{"compound": "monoclinic Zn₃Al₂Zr₃N₈", "space_group": "Cm", "method": "r²SCAN", "unit-cell edge length a [angstrom]": 11.37, "b-axis lattice constant [angstrom]": 6.852, "cell length c [angstrom]": 5.278}
{"compound": "monoclinic CaPb₂SnS₄", "space_group": "P2/m", "method": "r²SCAN", "atomic volume [A^3/atom]": 25}
{"compound": "monoclinic CaRuZn", "space_group": "C2/m", "system": "Sr_Ca, 1 in 12", "method": "HSE", "remark": "doubtful: the cell isn't fully relaxed", "density of states N(E) averaged over approximately E_F ± 0.4 eV [states/eV per atom]": 0.442}
{"compound": "tetragonal Sc₂V₂Ge₂N", "space_group": "I4/mmm", "method": "r²SCAN", "density of states N(E) averaged over approximately E_F ± 0.4 eV [states/eV per atom]": 0.777}
{"compound": "monoclinic Hf₂MoTi₂S₅Se₅", "space_group": "Cm", "method": "HSE", "remark": "doubtful: it includes the strain energy of another functional's geometry", "mixing energy relative to Hf₃Ti₂S₅Se₅ and Mo₃Ti₂S₅Se₅ in the Cm structure [meV atom⁻¹]": 27.64}
{"compound": "Mg3Cd3SSe5", "space_group": "Cm", "method": "PBEsol+D3(BJ)", "ΔE_f [eV/atom]": -0.9}
{"compound": "monoclinic Cd₃PCl₃", "space_group": "Pm", "system": "Li_Cd (site 2 of 3), 1 in 12", "method": "r²SCAN", "remark": "doubtful", "total magnetic moment per cell [μ_B]": 0.333, "largest single-site spin moment (m_max) [μ_B]": 0.082}
{"compound": "AlB2-type molybdenum diboride", "system": "V_Mo×, 24-atom cell", "method": "GGA-PBEsol", "remark": "doubtful: the average over energy may be far from the value at the Fermi level itself, and can even change the other way", "density of states N(E) averaged over approximately E_F ± 0.4 eV [states/eV per atom]": 0.443}
{"compound": "MgGa2Se2Te2", "space_group": "P1", "method": "DFT-LDA", "directional harmonic mean hole mass ⟨1/m_h*⟩⁻¹ [m0]": 0.587}
{"compound": "monoclinic Pd₄Ag₂Cu₃", "space_group": "C2/m", "system": "V_Ag×, 36-atom cell", "method": "HSEsol", "density of states N(E) averaged over approximately E_F ± 0.4 eV [states/eV per atom]": 0.314}
{"compound": "CaTi2O4-type magnesium aluminium oxide", "system": "P_O (next to 2 Al and 2 Mg), 1 in 40", "method": "PBE0", "calculated largest energy gap near the Fermi level [eV]": 3.187, "calculated energy gap between occupied and unoccupied states [eV]": 3.187, "total magnetic moment per cell [μ_B]": 1, "largest single-site spin moment (m_max) [μ_B]": 0.409}
{"compound": "orthorhombic BaMg₂Au(001)", "space_group": "Cmcm", "system": "4.2 Å film", "method": "BEEF-vdW", "density of states N(E) averaged over approximately E_F ± 0.2 eV [states/eV per atom]": 0.952}
{"compound": "cubic Co₂AlSi", "space_group": "Fm-3m", "system": "Ga_Si, 1 in 8", "method": "PBEsol+DMFT", "highest long-lived on-site d-electron moment in the paramagnetic (PM) phase [μ_B]": 0.306, "max. d-shell μ_inst [μ_B]": 1.324}
{"compound": "hexagonal K₂AgAuTe₂(11-20)", "space_group": "P-6m2", "system": "4.7 Å film", "method": "HSE", "electron affinity (EA) [eV]": 2.0}
{"compound": "orthorhombic YRu₂GeC", "space_group": "Cmcm", "method": "SOGGA", "density of states N(E) averaged over approximately E_F ± 0.4 eV [states/eV per atom]": 0.597}
{"compound": "TiSe2S", "space_group": "P21/m", "method": "r2SCAN+D3(BJ)", "ΔE_f [eV/atom]": -1.1}